DFT results

Within r²SCAN, the (001) surface plane of Co5Ga (C2/m) (outermost layer Co2Ga, subsurface 3 Co) is found to have an electron work function of 4.73 eV. Within r²SCAN, the (110) surface plane of Th3Tl5 (Cmcm) (outermost layer a half-occupied layer of Tl, subsurface Th) is found to have an electron work function of 3.76 eV. Within r²SCAN, the (0001) surface of SmZnSn (P63/mmc) (ending in Sm over Zn) is found to have an electron work function of 3.05 eV. Within r²SCAN, the (210) surface plane of β-protactinium trihydride (outermost layer 4 H, subsurface PaH) is found to have an electron work function of 2.82 eV.